Calculated properties

r2SCAN+D3(BJ) gives MoReS4 (space group #187) a ΔHf of -0.74 eV per atom.
PBEsol predicts that CaAl2HfO6 (space group #123) (remark: doubtful: it includes the strain energy of another functional's geometry) has a ΔHf of -3.05 eV per atom.